Q: What does r2SCAN+rVV10 give for the reaction O-H* + Ge(OEt)4 → O-Ge(OEt)3* + EtOH (first ligand exchange) on hydroxylated α-Al2O3(0001), with 15.3 bridging OH per nm² (1.37 nm² cell)?
A: The top of the slab's occupied states referenced to vacuum before the step is -5.56 eV, the pre-reaction slab LUMO (vs. vacuum) is -0.60 eV, the vacuum-referenced highest occupied level of the reacted slab once any volatile product has desorbed is -5.33 eV and the energy of the slab's lowest unoccupied state relative to the vacuum level after reaction and removal of any gas-phase product is -0.56 eV.

Task: estimate the r2SCAN+rVV10 result for the reaction O-SiH2(NEt2)* + H2O2 → O-SiH2(OOH)* + HNEt2 (co-reactant's ligand exchange; following O-H* + SiH2(NEt2)2 → O-SiH2(NEt2)* + HNEt2; the grafted Si is bonded to one O of the surface) on low-cristobalite SiO2(101) carrying 4.9 single (Q³) SiOH groups per 100 Å² (in-plane supercell area of 1.63 nm²) (remark: other bonds change too).
Answer: vacuum-referenced highest occupied level of the reacted slab once any volatile product has desorbed -7.50 eV, energy of the slab's lowest unoccupied state relative to the vacuum level after reaction and removal of any gas-phase product -1.83 eV and post-step minus pre-step surface dipole moment per cell (outward positive, any released gas excluded) -0.51 e Å

Q: What does r2SCAN+rVV10 give for the etch step (*Si)3Si(OH) + H2O(g) + H2O(g) → (*Si)2Si(OH)2 + *SiH + H2O(g) (H2O breaking the Si-Si back bond, with a second H2O as the proton's relay) on (111) face of silicon with all top-layer atoms singly terminated by OH (simulation cell of 1.15 nm²) (remark: its k-points omit Γ, so the gap may be too wide)?
A: The highest occupied orbital energy of the initial slab on the absolute vacuum scale is -4.56 eV, the E_LUMO (slab, before reaction, vs. vacuum) is -3.26 eV, the vacuum-referenced energy of the slab's highest occupied state after reaction and desorption of any volatile product is -4.79 eV and the slab LUMO energy vs. vacuum after reaction, with any gas-phase product removed is -3.50 eV.

Q: What does r2SCAN+rVV10 give for the etch step (*N)2(*NH)SiF + HF(g) + HF(g) → (*N)(*NH)SiF2 + *NH + HF(g) (HF breaking the Si-N back bond (to *N), with a second HF as the proton's relay) on amorphous Si3N4 with 4.3 F and 4.3 NH per nm² (at the Si that starts bonded to F at 1.59, N at 1.69, N at 1.80 and N at 1.84 Å, whose 1.80 Å bond breaks, 1.16 nm² cell) (remark: a ligand bridges two atoms, which the equation doesn't show; its edge-sharing tetrahedra may be unusually reactive; one patch of a glass that a learned potential made; one site of one small amorphous model; the surface is metastable, as it has a lower form)?
A: The vacuum-referenced energy of the slab's highest occupied state after reaction and desorption of any volatile product is -6.34 eV, the slab LUMO energy vs. vacuum after reaction, with any gas-phase product removed is -2.06 eV and the change in perpendicular dipole moment per cell from the starting surface to the end of the step (positive towards the vacuum, any evolved gas removed) is -0.02 e Å.

Task: estimate the r2SCAN+rVV10 result for the etch step *Al + *OH + HCl(g) → *Al-Cl + H2O(g) (HCl turning OH into H2O) on AlN(0001) with 3 OH + 1 H2O per four top-layer Al atoms, one on each (simulation cell of 1.00 nm²) (remark: one edge is a state of the slab's back; the polar slab has an unscreened field; the surface is metastable, as it has a lower form).
Answer: highest occupied orbital energy of the initial slab on the absolute vacuum scale -6.93 eV and E_LUMO (slab, before reaction, vs. vacuum) -3.46 eV